Calculated properties

harmonic transition-state theory on rev-vdW-DF2 predicts that the reaction Ru(C2H5)Cp(CO)2* + O* → Ru(C2H5)Cp(CO)* + CO2* on Ru(0001) (remark: this method missed its lab check on barriers; the saddle is only one stage's, and another may be higher; DFT didn't follow the whole path) has a log10 of the forward rate coefficient in s⁻¹ per surface site at 200 °C, for unit coverages of the reactants of -4.1, a log10 of the forward rate coefficient in s⁻¹ per surface site at 300 °C, for unit coverages of the reactants of -1.2, a log10 of the forward rate coefficient in s⁻¹ per surface site at 400 °C, for unit coverages of the reactants of 0.9 and a log10 of the backward rate constant in site⁻¹ s⁻¹ at 300 °C and unit coverages of 5.2.

harmonic transition-state theory on RPBE//rev-vdW-DF2 predicts that the elementary step WO(C2H4)Cl3* + * → WOCl3* + C2H4* on W(110) (remark: a bond is so stretched that an adsorbate may be little more than its pieces; the barrier may be far too high, as the path may not begin at the reactant's lowest pose; only an estimate, as no saddle converged) has a log10 k_f(200 °C) in s⁻¹ of 6.7, a log10 k_f(300 °C) in s⁻¹ of 8.2 and a log10 k_f(400 °C) in s⁻¹ of 9.3.

harmonic transition-state theory on r2SCAN+rVV10//rev-vdW-DF2 predicts that the surface reaction SiClN(C(CH3)(NCH3))(CH3)(ads) → SiN(C(CH3)(NCH3))(CH3)(ads) + Cl(ads) on RhSi(011) (MnP structure, Si termination, b < a < c) (remark: the same calculation in rev-vdW-DF2 missed its lab check on barriers; the saddle has no imaginary mode on a rigid slab) has a log10 k_f(200 °C) in s⁻¹ of 8.9, a log10 k_f(300 °C) in s⁻¹ of 9.5, a log10 k_f(400 °C) in s⁻¹ of 9.9 and a log10 of the backward rate constant in site⁻¹ s⁻¹ at 300 °C and unit coverages of 9.0.

harmonic transition-state theory on r2SCAN+rVV10//rev-vdW-DF2 gives the reaction Al(N(CH3)2)(dmap)* → Al(dmap)* + N(CH3)2* on Al-terminated θ-CuAl2(001) (dmap: 1-dimethylamino-2-propoxide) (remark: the same calculation in rev-vdW-DF2 missed its lab check on barriers; the saddle has no imaginary mode on a rigid slab) a log10 k_f(200 °C) in s⁻¹ of 4.6, a log10 k_f(300 °C) in s⁻¹ of 6.2, a log10 k_f(400 °C) in s⁻¹ of 7.3 and a log10 of the backward rate constant in site⁻¹ s⁻¹ at 300 °C and unit coverages of 5.7.

harmonic transition-state theory on optB88-vdW//rev-vdW-DF2 predicts that the reaction Mo((CH3)3CN)2(N(CH3)2)2* → Mo(CH3C(CH2)(CH3)N)((CH3)3CN)(N(CH3)2)2* + H* on Mo(110) precovered with 24.0 B per nm² (1.75 nm² surface supercell) (remark: the same calculation in rev-vdW-DF2 missed its lab check on clean surfaces' barriers; the search may have missed a lower arrangement of the layer; may be too fast, as any rise to the separated fragments isn't counted) has a log10 k_f(200 °C) in s⁻¹ of -3.6, a log10 k_f(300 °C) in s⁻¹ of -0.9, a log10 k_f(400 °C) in s⁻¹ of 1.1 and a log10 of the reactive sticking probability at 300 °C of 0.0.

harmonic transition-state theory on RPBE//rev-vdW-DF2 predicts that the elementary step Rh(CH3)(CO)2* + * → Rh(CO)2* + CH3* on Rh(111) has a log10 k_f(200 °C) in s⁻¹ of 8.1, a log10 k_f(300 °C) in s⁻¹ of 8.9, a log10 k_f(400 °C) in s⁻¹ of 9.4 and a log10 of the backward rate constant in site⁻¹ s⁻¹ at 300 °C and unit coverages of 9.9.

harmonic transition-state theory on r2SCAN+rVV10//rev-vdW-DF2 predicts that H loss from adsorbed cyclopentadienyl to give cyclo[CCHCHCHCH]* and H* on Ir(211) (remark: the same calculation in rev-vdW-DF2 missed its lab check on barriers) has a log10 k_f(200 °C) in s⁻¹ of 3.8, a log10 k_f(300 °C) in s⁻¹ of 5.5, a log10 k_f(400 °C) in s⁻¹ of 6.7 and a log10 of the backward rate constant in site⁻¹ s⁻¹ at 300 °C and unit coverages of 3.1.

harmonic transition-state theory on r2SCAN+rVV10//rev-vdW-DF2 predicts that the reaction Ti(NH3)Br4* → Ti(HBr)(NH2)Br3* on N/Ti-terminated TiN(100) (remark: the same calculation in rev-vdW-DF2 missed its lab check on barriers; further bonds break past the saddle) has a log10 k_f(200 °C) in s⁻¹ of -3.5, a log10 k_f(300 °C) in s⁻¹ of -0.8 and a log10 k_f(400 °C) in s⁻¹ of 1.1.